First-principles data

We ran TASK on O vacancy with 2 added H atoms near the amorphous Al2O3/amorphous SiO2 interface (5.2 Å into the a-Al2O3 from interface 1) (remark: one site in one model; includes a wider rearrangement of the stack; the same calculation in HSE06 missed its lab check) and found that its +2/0 trap level above the valence band edge of amorphous Al2O3 is 3.59 eV.